{"formula": "Sr2HfSnO6", "sg": "P4/mmm", "case": "initialized in the P4mm phase", "xc": "r2SCAN", "remark": "doubtful: it includes the strain energy of another functional's geometry", "formation enthalpy [eV per atom]": -3.0}
{"formula": "LiBiO3", "sg": "R-3c", "xc": "PBEsol", "formation enthalpy [eV per atom]": -1.2}
{"formula": "PbRu2SnO6", "sg": "P4/mmm", "xc": "r2SCAN", "remark": "doubtful: it includes the strain energy of another functional's geometry", "formation enthalpy [eV per atom]": -1.0}
{"formula": "K6NiBi5", "sg": "Pmmn", "xc": "PBE", "formation enthalpy [eV per atom]": -0.3}
{"formula": "LiNbS2", "sg": "P-6m2", "xc": "PBE", "remark": "doubtful: it includes the strain energy of another functional's geometry", "formation enthalpy [eV per atom]": -1.1}
{"formula": "Th2PdAu3", "sg": "P-6m2", "xc": "r2SCAN", "formation enthalpy [eV per atom]": -0.8}
{"formula": "ZrIrSi2", "sg": "Pmc21", "xc": "LDA", "formation enthalpy [eV per atom]": -0.6}
{"formula": "NaLiTa2O6", "sg": "R32", "xc": "r2SCAN", "formation enthalpy [eV per atom]": -2.9}
{"formula": "BaSrRuHfO6", "sg": "F-43m", "xc": "PBE", "formation enthalpy [eV per atom]": -2.5}
{"formula": "La2GeSiO7", "sg": "Cm", "xc": "PBEsol", "formation enthalpy [eV per atom]": -3.0}
{"formula": "CsCl-type SiRu", "experimental value": "SiRu (phase not stated): formation enthalpy -84.098 kJ/mol", "xc": "PBE", "formation enthalpy [eV per atom]": -0.6}
{"formula": "W2SSe3", "sg": "P3m1", "xc": "r²SCAN+rVV10", "remark": "doubtful: it includes the strain energy of another functional's geometry", "formation enthalpy [eV per atom]": -0.7}
{"formula": "In5GaSb3As3", "sg": "Cm", "xc": "WC", "remark": "doubtful: it includes the strain energy of another functional's geometry", "formation enthalpy [eV per atom]": -0.1}
{"formula": "GeSn4C5", "sg": "R3m", "xc": "LDA", "formation enthalpy [eV per atom]": 1.1}
{"formula": "CsLaSeTe", "sg": "Pmm2", "xc": "PBE", "formation enthalpy [eV per atom]": -1.4}
{"formula": "CdMnSeTe", "sg": "P3m1", "xc": "PBE", "formation enthalpy [eV per atom]": -0.3}